First-principles data

Formula	Space group	Functional	Remark	Result
TaIr	Pm-3m	RPA@PBEsol	doubtful: it includes the strain energy of another functional's geometry	formation energy from the elements -0.3 eV atom⁻¹
half-Heusler MnPtSn	F-43m	r2SCAN meta-GGA	-	θD^el 214.3 K